{"formula": "Al substituting for Sc at the Σ5 (310)[001] symmetric tilt grain boundary in L12 Al₃Sc", "case": "segregant areal density 0.95 nm^-2", "xc": "DFT-PBEsol", "remark": "not checked against measurements", "E_seg at the most stable site vs. the same site type in bulk Al₃Sc (negative if bound) [eV]": -0.95}